Calculated properties

r2SCAN+rVV10 predicts that HfNb2S6 (P-31m, No. 162) has a density of states within about 0.2 eV of the Fermi level of 0.536 states/eV per atom.

HSE06 gives Al2FeRh3 (P4/mmm, No. 123) (+1.5% uniaxial strain along [100]) a density of states within about 0.2 eV of the Fermi level of 0.199 states/eV per atom, a spin polarisation near the Fermi level of -18.16 %, a largest spin moment on one atom of 3.672 μB, an energy relative to the unstrained cell of -1.690 meV/atom and a uniaxial stress, positive in tension of 2.717 GPa.

AM05 predicts that Ge2LaPt2 (I4/mmm, No. 139) (on the lattice of LaNi2Ge2) has a density of states within about 0.2 eV of the Fermi level of 0.650 states/eV per atom.

vdW-DF-cx gives Al6CuLa (P4/mmm, No. 123) a density of states within about 0.2 eV of the Fermi level of 0.266 states/eV per atom.